Si<sub>3</sub>N<sub>4</sub> (amorphous), reaction Si-N + HF → Si-F + H-N of one molecule with one Si-N bond, for one 1.66 Å Si–N bond chosen for its low-energy transition state, attacked Si coordinated by 4 N, leaving N by 3 Si, Si–N–Si angles 113° and 121° to that bond / r2SCAN+rVV10 (remark: barely checked against measurements; a learned potential made the glass; probably about 0.2 eV too low, to judge by coupled cluster on molecules; the attacked bond doesn't fully break) / transition-state energy (relative to the free gas and the empty glass): -0.34 eV / activation barrier (from the molecule's lowest state beside the bond): 0.30 eV
InGaZnO<sub>4</sub> (amorphous, low density, 4.75 g/cm³), In atom (bonded to 4 O; 3.88 Å from the defect) at interstitial H (charge -1; as a hydroxyl; nearest metals Zn at 2.6 Å, In at 2.8 Å, In at 2.8 Å, Zn at 2.9 Å and Zn at 3.1 Å) / LAK on r2SCAN geometries (remark: such values missed their lab check, which had only other elements; a learned potential made the glass; it may ionize in a larger cell; metals trap two of the electrons, and in HSE06 such forms are almost never as stable as charge +1) / quadrupole coupling C_Q of ¹¹⁵In: -268 MHz
extra O atom at an interstitial site near the amorphous Al<sub>2</sub>O<sub>3</sub>/amorphous InGaZn<sub>4</sub>O<sub>7</sub> interface, in amorphous Al<sub>2</sub>O<sub>3</sub>, 1.4 Å from interface 2, coordinated by 2 Al and 1 In in charge state +1 and by 2 Al and 1 In in charge state -2 / TASK (remark: one site in one model; one charge is only metastable; the glass itself may hold the carrier; the defect moves or rebonds away from this site; the same calculation in HSE06 missed its lab check) / transition level above valence band of amorphous InGaZn4O7 (+1/0): -0.18 eV
Al(CH<sub>3</sub>)-covered W(110), periodic surface cell of 1.14 square nanometres / rev-vdW-DF2 (remark: lies above a mixture of thinner and denser layers in rev-vdW-DF2) / work function (3.5 per nm²): 4.75 eV / mean Bader charge per adsorbate (3.5 per nm²): 0.75 e
bare Ir(111), C atom (bonded to O and Mo; one of 3 alike) of intact adsorbed Mo(CO)6, coverage 0.98 per nm² / r2SCAN+rVV10 (remark: at best metastable, as a reacted form is lower) / bond length C-O: 1.14 Å / bond length C-Mo: 2.00 Å / height above the adsorbate-free surface's top heavy atom: 3.8 Å
α-cristobalite SiO<sub>2</sub>(101) surface with 4.9 single silanol groups per nm², C atom (in C4H11O3Si; bonded to 2 H, O and C; one of 2 alike) of the adsorbed product of the step O-Si(OEt)3* + H2O → O-Si(OH)(OEt)2* + EtOH (earlier: Si(OEt)4 binds at O-H and loses OEt as EtOH), at a coverage of 0.61/nm² / HSE06 ΔSCF on r2SCAN+rVV10 geometries (remark: not checked against measurements; the product may have lower forms) / core-level C 1s binding-energy shift (relative to C bonded to 2 H, O and C in gaseous Si(OEt)4): 0.18 eV
non-crystalline In–Ga–Zn oxide with [In]:[Ga]:[Zn] = 1:3:6, Ga atom (bonded to 4 O at 1.80 to 1.92 Å), sample 3, generated by quenching, no defect introduced / r2SCAN with semicore states (remark: such values missed their lab check; a learned potential made the glass) / quadrupole coupling C_Q of ⁷¹Ga: -20.5 MHz
β-CSi, Hf substitutional on C / r2SCAN with HSE06 band edges (remark: spin-orbit coupling matters here, and is left out; less sure for a partly filled d or f shell; an unsure finite-size correction) / transition level above valence band (+3/+2): 0.37 eV / transition level below conduction band (+3/+2): 1.86 eV
Si, substitutional Pt, M<sub>tot</sub> = 0 μ_B at q = 0, M<sub>tot</sub> = 1 μ_B at q = -1 / DD-r2SCAN + one-dimensional multiphonon theory with HSE06 coupling (remark: the spin is unsure; the carrier changes its orbital on the way; from an extrapolated curve; such values missed their lab check badly, and real capture can be far faster) / direct multiphonon capture cross-section at 300 K (electron capture at charge 0): 1.9e-16 cm²
CpH adsorbed on hydroxylated α-Al2O3(0001), with 15.3 bridging OH per nm², molecular adsorption, coverage 0.73 nm⁻² / r2SCAN+rVV10 / net Bader charge on the adsorbate: 0.03 e / vacuum level shift on adsorption: 0.02 eV
reaction Rh(CH2CHCH2)(CO)2(g) + AlI3(g) + 1/2 H2(g) → RhAl(s) + CH3CHCH2(g) + 2 CO(g) + 3/2 I2(g) / RPBE//rev-vdW-DF2 (remark: this method missed its lab check, putting depositions too far uphill) / electronic reaction energy: 1.42 eV / reaction free energy with each gas at 1 bar (200 °C): 0.17 eV / reaction free energy with each gas at 1 bar (300 °C): -0.09 eV / reaction free energy with each gas at 1 bar (400 °C): -0.34 eV
dissociation of Rh(hfac)(CO)* into Rh(CO)* and hfac* on Rh(211), hfac: hexafluoroacetylacetonate / harmonic transition-state theory on RPBE//rev-vdW-DF2 / log10 of the forward rate constant in s⁻¹ (200 °C): 1.0 / log10 of the forward rate constant in s⁻¹ (300 °C): 2.9 / log10 of the forward rate constant in s⁻¹ (400 °C): 4.3 / log10 of the backward rate constant in s⁻¹ (300 °C, per site at unit coverages): 7.0
polar orthorhombic Hf<sub>0.5</sub>Zr<sub>0.5</sub>O<sub>2</sub> whose cation sites are 6.25% Gd and 6.25% Ga, with 3.12% of the O sites vacant to compensate, unstressed, one Hf<sub>14</sub>Zr<sub>14</sub>Gd<sub>2</sub>Ga<sub>2</sub>O<sub>62</sub> special quasi-random structure, single-domain, long axis labelled 1, positive 3 along the polarization relative to the fluorite parent phase / PBEsol (remark: not checked against measurements) / elastic constant C44: 70 GPa / elastic constant C55: 63 GPa / elastic constant C66: 99 GPa
orthorhombic B<sub>2</sub>Os, geometry optimized at the r²SCAN level, axis convention a < c < b / r2SCAN with spin–orbit coupling / mean Fermi velocity: 6.41 ×10⁵ m/s
electron-impact ion-pair formation of Au⁺ and I⁻ from gas-phase AuI / B2GP-PLYP-D3(BJ)//ωB97X-D3(BJ) (remark: not checked against measurements; includes a large, rough spin-orbit shift) / thermochemical threshold energy at 0 K: 8.64 eV
MoOCl<sub>2</sub> adsorbed on O-precovered Mo(110) with 6.2 O atoms per nm², periodic surface cell of 1.12 square nanometres / rev-vdW-DF2 (remark: the layer rearranges into a higher form than its reference, and a lower one may exist; an adsorbed state may be short-lived) / shortest bond from adsorbate Mo to surface Mo: 2.43 Å / shortest bond from adsorbate Cl to surface Mo: 2.53 Å / shortest bond from adsorbate O to surface Mo: 2.11 Å / longest Mo-Cl bond length within the adsorbate: 2.73 Å / Mo-O bond length within the adsorbate: 1.92 Å